Calculated properties

When a free-standing 0.69 nm thick (111) film of Al (aluminium) (space group Fm-3m) (3 atomic layers, with 7.3 Cl atoms/nm² adsorbed in an ordered layer on the top face) is calculated with DFT-r2SCAN (remark: this method missed its lab check on elements' work functions; partly reconstructed from the ideal cut), the (Φ_top + Φ_bottom)/2 is 4.37 eV.